Computed values

Task: estimate the r2SCAN meta-GGA result for a Ru<sub>Ni</sub> center in L12 Ni<sub>3</sub>Fe in #221 (1 in 24).
Answer: density of electronic states g(E) within roughly 0.4 eV on either side of the Fermi level 0.603 states/eV per atom, spin polarisation of the electronic states near the Fermi level -49.24 %, total magnetization of the cell 43.06 μB and largest on-site spin moment 3.213 μB

Q: What does DFT (PBEsol) give for the (100) surface of CuSbSe in Pmn21 (3.8 Å film)?
A: The electron affinity (EA) is 4.21 eV.

Q: What does r²SCAN+rVV10 give for a two-dimensional (2D) nanosheet of monoclinic TaSn<sub>4</sub>S<sub>5</sub>Se<sub>5</sub> in #8 (1 layer)?
A: The energy of cleavage is 0.27 J m⁻².

Task: estimate the rev-vdW-DF2 result for monoclinic HfScZr<sub>6</sub>Sb<sub>4</sub>P<sub>4</sub> in #8 (remark: doubtful: it includes the strain energy of another functional's geometry).
Answer: mixing energy relative to HfZr<sub>3</sub>Sb<sub>2</sub>P<sub>2</sub> and ScZr<sub>3</sub>Sb<sub>2</sub>P<sub>2</sub> in the P3m1 structure -3.289 meV per atom

Task: estimate the HSE06 hybrid DFT result for a C<sub>O</sub> center (site 3 of 3) in monoclinic Ru<sub>2</sub>O<sub>5</sub> in #15 (1 in 20).
Answer: density of electronic states g(E) within roughly 0.4 eV on either side of the Fermi level 0.290 states/eV per atom

Task: estimate the OFR2 result for tetragonal Mn<sub>2</sub>AlZn in #123.
Answer: total magnetic moment per atom 1.19 μB per atom

Q: What does r2SCAN meta-GGA give for TiWNiCu in P4mm?
A: The a-axis lattice constant is 2.671 Å and the lattice parameter c is 7.554 Å.

Q: What does PET-OMat-S (machine-learned potential) give for Hf substituting for Ca (next to 3 Ba, 1 Ca and 4 Sr) in Ba2Sr2Ca3 in R-3m (1 in 12)?
A: The substitutional energy is 2.40 eV.

Q: What does SevenNet-0 (machine-learned potential) give for orthorhombic Bi<sub>2</sub>SeO<sub>6</sub> in #68?
A: The K<sub>0</sub> is 100 GPa.

Task: estimate the HSE06 hybrid DFT result for monoclinic Li<sub>2</sub>Ta<sub>3</sub>N<sub>5</sub> in #12 (remark: doubtful: it includes the strain energy of another functional's geometry).
Answer: ΔE<sub>f</sub> -1.18 eV/atom

Q: What does DFT (PBEsol) give for monoclinic Fe<sub>6</sub>Ga<sub>2</sub>Al in #12?
A: The longitudinal sound speed in the polycrystalline material is 5.446 km s⁻¹, the S-wave velocity of the polycrystalline material is 2.450 km s⁻¹ and the elastic Debye temperature θ<sub>D</sub> is 359.6 K.

Q: What does r²SCAN-L give for hexagonal Sc<sub>3</sub>Rh<sub>2</sub>In<sub>3</sub> in #189?
A: The density of electronic states g(E) within roughly 0.4 eV on either side of the Fermi level is 0.620 states/eV per atom.